Computed values

1. monticellite (calcium magnesium orthosilicate) in Pnma, orthorhombic: r2SCAN density 3.06 g/cm³, energy above competing phases -14 meV/atom, cohesive energy 6.05 eV/atom; vs measured: density = 3.046 g/cm³ (monticellite, 298 K)
2. hexagonal disilver oxide in P-3m1, trigonal, NSP calculation: r2SCAN formation energy -0.05 eV/atom; vs measured: Ag2O (Pn-3m): formation enthalpy = -31.05 kJ/mol (298.15 K)
3. Mn2RhP2 in P-4m2, tetragonal: r2SCAN density 6.42 g/cm³, cohesive energy 4.36 eV/atom, states at Fermi level 0.674 per eV per atom
4. Hf3GeO8 in Pca2_1, orthorhombic: HSE06 volume 10.7 Å³/atom